First-principles data

Within derived from displacements and Berry phases for the dielectric response (r2SCAN), the zirconium vanadium oxide Zr₁₁VO₂₄ (P1) is found to have a mean infrared-active phonon frequency of 290 cm^-1.
CrO₆SbZr (P4₂nm) was studied in derived from displacements and Berry phases for the dielectric response (r2SCAN+U), where its mean infrared-active phonon frequency equals 245 cm^-1.
Within derived from displacements and Berry phases for the dielectric response (r2SCAN+U), Ca3Fe2Zr2SiO12 (I41/acd) is found to have a mean infrared-active phonon frequency of 195 cm^-1.
Within derived from displacements and Berry phases for the dielectric response (r2SCAN), the gadolinium yttrium oxide Gd₃Y₅O₁₂ (P1) is found to have a mean infrared-active phonon frequency of 302 cm^-1.